Simulation summary

MACE-MPA-0+D3(BJ) (machine-learned potential) predicts that cubic FeLuO6Sr2 [Fm-3m, no. 225] (remark: without LO-TO splitting) has a highest zone-center phonon of 649 cm-1.

PET-OMAD-S (machine-learned potential) gives monoclinic Al2AsGa4N5 [Cm, no. 8] (remark: without LO-TO splitting) a highest zone-center phonon of 729 cm-1.

PET-OMat-S (machine-learned potential) gives Mo2Co3 [R-3m] (remark: without LO-TO splitting) a highest zone-center phonon of 245 cm-1.

PET-OMAD-S (machine-learned potential) predicts that tetragonal ordered Ge0.9Si0.1 [I-4, no. 82] (remark: without LO-TO splitting) has a highest zone-center phonon of 370 cm-1.

PET-OMat-S (machine-learned potential) gives orthorhombic CuTa9 [Cmmm, no. 65] (remark: without LO-TO splitting) a highest zone-center phonon of 203 cm-1.

SevenNet-l3i5 (machine-learned potential) gives orthorhombic CoRh4Ru3 [Amm2, no. 38] (remark: without LO-TO splitting) a highest zone-center phonon of 225 cm-1.

GGA-PBEsol predicts that orthorhombic Ag6Au2Sb [Immm, no. 71] (remark: without LO-TO splitting) has a highest zone-center phonon of 160 cm-1.

PET-OMat-S (machine-learned potential) predicts that tetragonal Co2RhTa [P4/mmm, no. 123] (remark: without LO-TO splitting) has a highest zone-center phonon of 246 cm-1.